Computed values

| Crystal | Symmetry | Functional | Result |
|---|---|---|---|
| cubic EuIn30SnAs32 | P-43m | r²SCAN+rVV10 | density 5.57 g/cm³; energy above competing phases 29 meV/atom; cohesive energy 3.22 eV/atom; states at Fermi level 0.06 per eV per atom |
| trigonal TlSnNb2S4 | P-3m1 | r²SCAN+rVV10 | density 6.40 g/cm³; energy above competing phases 50 meV/atom; cohesive energy 4.96 eV/atom; states at Fermi level 0.33 per eV per atom |
| monoclinic NaMg2Al2SbTe4 | Cm | r²SCAN+rVV10 | density 3.84 g/cm³; cohesive energy 3.24 eV/atom |
| Tl2ZrO3 | Cmcm | r²SCAN | density 6.59 g/cm³; energy above competing phases 54 meV/atom; cohesive energy 5.20 eV/atom |
| trigonal Nb2CTeSe | P321 | r²SCAN+rVV10 | density 7.02 g/cm³; energy above competing phases 11 meV/atom; cohesive energy 6.06 eV/atom; states at Fermi level 0.19 per eV per atom |
| rocksalt AmTe | - | r²SCAN+rVV10 | density 9.32 g/cm³; energy above competing phases -172 meV/atom; cohesive energy 4.27 eV/atom; states at Fermi level 0.20 per eV per atom |
| trigonal ZrBe2C2 | P-3m1 | r²SCAN | density 4.70 g/cm³; energy above competing phases 70 meV/atom; cohesive energy 6.21 eV/atom; states at Fermi level 0.06 per eV per atom |
| triclinic Zn5Al4S11 | P1 | r²SCAN | density 3.19 g/cm³; energy above competing phases 36 meV/atom; cohesive energy 3.81 eV/atom |